[r2SCAN+rVV10] an S vacancy with added H near the interface of amorphous HfO2 on monolayer WS2, 1.5 Å into the monolayer WS2 from interface 1 (remark: one site in one model; the passivant doesn't stay bonded at the defect; its depth differs with its charge; the same calculation in HSE06 missed its lab check): thermodynamic charge transition level ε(+1/0) relative to the valence band maximum of monolayer WS2 = 1.19 eV, thermodynamic charge transition level ε(0/-1) relative to the valence band maximum of monolayer WS2 = 1.63 eV